Calculations on the etch step (*O)2SiF2 + H2O(g) → (*O)SiF2(OH) + *OH (H2O breaking the Si-O back bond; once the site has reacted with 1 HF) on amorphous SiO2 with 1.4 free OH per nm² (at the Si that starts bonded to F at 1.58, F at 1.58, O at 1.59 and O at 1.61 Å, whose 1.61 Å bond breaks, 1.45 nm² cell) with HSE06-D3(BJ)//r²SCAN+rVV10 with a ωB97M-V cluster correction (remark: r2SCAN+rVV10 missed its lab check on barriers; one patch of a glass that a learned potential made; one site of one small amorphous model; the surface is metastable, as it has a lower form) yield an activation barrier (from the adsorbed state) of 1.33 eV, a transition-state energy (relative to the separated reactants) of 0.86 eV, a reverse barrier of 1.66 eV and an overall barrier (largest rise from any state to a later one) of 1.33 eV.